Simulation summary

Compound, Symmetry, Method, Remark, ΔEf [eV per atom], measured
Mo3Co2Cu3 intermetallic, R32, r²SCAN+rVV10, "doubtful: a missing or small moment may come from starting with too little spin, or none", 0.44, -
Li2CdSiTe4, I-42m, PBEsol+D3(BJ), -, -0.40, -
Sc2CoPb intermetallic, P4/mmm, LDA, -, -0.41, -
Cu6Si2O7, P2/c, r²SCAN, -, -1.36, -
As4GeS8, F-43m, r²SCAN, -, -0.14, -
La2Cu4P3 (lanthanum copper phosphide), I-4m2, r²SCAN, -, -0.76, -
Ti2Ir6B (titanium iridium boride), Fm-3m, LDA, doubtful: it includes the strain energy of another functional's geometry, -0.73, -
NiTi2Te4 (nickel titanium telluride), C2/m, optB88-vdW, doubtful: it includes the strain energy of another functional's geometry, -0.58, -
Fe3Al2Sn intermetallic, P-3m1, r²SCAN, doubtful, 0.11, -
BaHTeI, P6_3mc, GGA-PBEsol, -, -1.06, -
L12 AgCu3, Pm-3m, RPA@r²SCAN, -, 0.07, -
ordered Cd0.5Hg0.5Se, P-4m2, GGA-PBEsol, -, -0.38, -
YCuO3, R-3c, MS-B86bl, -, -1.89, -
PbSrSTe, R3m, RPA@r²SCAN, -, -1.39, -
ordered MgSnSb0.5P0.5As, P1, r²SCAN, -, -0.34, -
Hf2BiAs, R-3m, GGA-PBEsol, -, -0.57, -
C7H7ClN2O, P-1, r²SCAN+D3(BJ), -, -0.27, -
Li3TeS3F, R3m, GGA-PBEsol, -, -1.20, -
TiIrRhIn intermetallic, I-4m2, HSE, -, -0.85, -
MnB2 (manganese boride), Pmmn, GGA-PBEsol, -, -0.40, MnB2 (P6/mmm): formation enthalpy -94.14 kJ/mol (298 K)
HfTaS2Se2, P-3m1, LDA, -, -1.34, -
ordered YTa0.5Nb0.5O4, P-1, r²SCAN, -, -3.56, -
Cs2CaCd2S4 (cesium calcium cadmium sulfide), C2/m, r²SCAN+SOC, -, -1.41, -
CeIrCoSi2 (cerium iridium cobalt silicide), I-4m2, SCAN, doubtful: it includes the strain energy of another functional's geometry, -0.94, -
PtSiS, Pca21, MACE-MPA-0 (machine-learned potential), -, -0.66, -
ScNb3C2P2, P3m1, RPA@r²SCAN, -, -0.96, -
TaRuFe2 intermetallic, P4/mmm, GGA-PBEsol, -, -0.10, -
InGeP, P3m1, OFR2, -, 0.01, -
Pb7S2SeTe4, R3m, N12, doubtful: it includes the strain energy of another functional's geometry, -0.36, -
In2AlP2Sb, P-3m1, LDA, doubtful: it includes the strain energy of another functional's geometry, -0.11, -
Y4Au3Sb (yttrium gold antimonide), I4/mmm, PET-MAD-S 1.6 (machine-learned potential), -, -0.94, -
Mg3TaAu4 intermetallic, P4/mmm, HSE, -, -0.41, -